Within DFT-r2SCAN, rhombohedral MgN2W (11-20) (space group R3m) is found to have an ionisation energy of 4.06 eV.
monoclinic BNTi2 (space group P2_1/m) was studied in DFT-r2SCAN, where its net magnetization equals 0.00 μ_B/atom.
A neutral vacancy on the cadmium sublattice in NaCl-type cadmium sulfide was studied in r2SCAN+rVV10, where its change in net spin moment caused by a single vacancy equals 0.00 μ_B.
tetragonal CeFe2P2 (space group I4/mmm) was studied in DFT-PBEsol, where its ρ equals 7.36 g/cm^3 and its Fermi-level density of states equals 0.72 per eV per atom.
orthorhombic La2NiS2Sr (010) (space group Cmcm) (spin polarisation off) was studied in DFT-r2SCAN, where its work function equals 1.82 eV.
tetragonal Ba2GeHfO3Zn (space group P4/nmm) was studied in DFT-PBEsol, where its formation energy equals -2.25 eV per atom.
tetragonal IrPt2Zr (space group P4/mmm) was studied in DFT-r2SCAN, where its bulk modulus equals 258 GPa.
rhombohedral sodium indate (space group R-3m) was studied in DFT-r2SCAN, where its ρ equals 5.70 g/cm^3, its energy above the convex hull of competing phases equals -171 meV/atom and its cohesive energy per atom equals 4.17 eV per atom.
monoclinic Ce2GdRb5S8 (space group C2/m) was studied in r2SCAN+rVV10 (remark: the magnetic order is undecided), where its net magnetization equals 0.44 μ_B/atom.
Within a fit to the RPA's screening (on r2SCAN's bands), hexagonal gallium(III) sulfide is found to have an inverse range of the dielectric screening of 1.24 Å⁻¹.
Within DFT-r2SCAN, tetragonal NiPb (001) (space group P4/nmm) (remark: on the first side of (001), nearest to Ni and Pb) is found to have an energy barrier for dissociating gaseous H2 on the surface (r²SCAN) of 1.68 eV and a r2SCAN saddle-point energy for H2 dissociation of 1.68 eV.
A neutral vacancy on the oxygen sublattice in tetragonal hafnium germanate (space group I4_1/a) was studied in DFT-r2SCAN, where its change in net spin moment caused by a single vacancy equals 0.00 μ_B.
Within DFT-r2SCAN, monoclinic CuMo2O8Sb (space group C2/c) is found to have a G of 41 GPa and an E of 104 GPa.
Within band alignment (HSE06, as a correction to r2SCAN+rVV10), the (011) surface of GeSi2O6 (space group Pbcn) (against: GaAs) (remark: about 0.8 eV more on a face of like energy) is found to have a ΔE_c relative to GaAs (HSE06, most stable surface) of 1.03 eV and a lowest carrier injection barrier from GaAs calculated with the HSE06 hybrid functional of 1.03 eV.
Within DFT-r2SCAN, trigonal Mg5Nb4O15 (space group P-3) is found to have a bulk modulus of 182 GPa.
Within r2SCAN+rVV10, rhombohedral Se7Sn4 (space group R-3) is found to have a bulk modulus of 33 GPa.
hexagonal CsFO3W (space group P-6) was studied in DFT-r2SCAN, where its formation energy equals -2.60 eV per atom.
tetragonal Cd3Pt5 (space group P4/mmm) was studied in DFT-r2SCAN, where its G equals 53 GPa and its E equals 145 GPa.
trigonal Cl32Sc6Sn7 (space group P-3) was studied in r2SCAN+rVV10, where its ρ equals 2.95 g/cm^3, its energy above the convex hull of competing phases equals 37 meV/atom and its cohesive energy per atom equals 3.90 eV per atom.
trigonal PtRuSn2 (10-10) (space group P-3m1) was studied in DFT-r2SCAN, where its surface energy γ equals 1.21 J m⁻².
Within r2SCAN+U, orthorhombic CCl14Ti6 (space group Cmce) is found to have a formation energy of -1.72 eV per atom.
Within DFT-r2SCAN, IrBe (space group P-6m2) is found to have a V/N of 11.4 Å^3/atom.
Within DFT-r2SCAN, monoclinic AsLaMgO6Sr (space group P2_1/m) (spin polarisation off) is found to have a formation energy of -2.83 eV per atom.
hexagonal N2SnTi3 (10-11) (space group P6_3/mmc) was studied in DFT-r2SCAN, where its surface energy γ equals 1.39 J m⁻².
Within r2SCAN+rVV10, monoclinic bismuth disulfide (space group C2/m) is found to have a ρ of 6.29 g/cm^3, an energy above the convex hull of competing phases of 10 meV/atom and a cohesive energy per atom of 3.24 eV per atom.
The (100) surface of Nb3WC4 (space group Pm-3m) was studied in RPBE, where its RPBE-calculated adsorption energy E_ads for CO equals -1.05 eV.
tetragonal Cl2CsTbTe (space group P4/mbm) was studied in r2SCAN+rVV10, where its m*_DOS,e equals 1.14 mₑ, its hole density-of-states effective mass equals 1.15 mₑ, its minimum CB to CB+1 separation ΔE_min around the CBM equals 0.00 eV, its effective electron mass m_n* in the direction of lowest mass equals 0.25 mₑ, its m*_e along the heaviest axis equals 0.85 mₑ and its splitting between the spin-up and spin-down conduction band minima equals 0.00 eV.
monoclinic OsRuSi4 (space group Cm) was studied in DFT-r2SCAN, where its ρ equals 7.96 g/cm^3, its energy above the convex hull of competing phases equals 72 meV/atom and its cohesive energy per atom equals 5.95 eV per atom.
Within r2SCANh, triclinic BBi3Ge5O18Po (space group P1) is found to have a formation energy of -1.65 eV per atom.
Within r2SCANh, monoclinic ordered In2Se2.5S0.5 (space group C2/m) is found to have a formation energy of -0.65 eV per atom.
Within DFT-HSE06, tetragonal BeMgTe4Zn2 (space group I-42m) is found to have a N_v*K* for holes (HSE06) of 1.6, a HSE06 hole effective mass along the lightest direction of 0.53 mₑ, a maximum effective mass of holes over all directions with the HSE06 hybrid functional of 0.53 mₑ, a smallest HSE06 direct gap between the top two valence bands near the band edge of 0.01 eV, an assured hole complexity factor calculated with the HSE06 hybrid functional of 1.6 and an assured DOS mass m_d* for holes from HSE06 of 0.74 mₑ.
orthorhombic N4O4Si5 (space group Pmn2_1) was studied in DFT-r2SCAN, where its bulk modulus equals 152 GPa.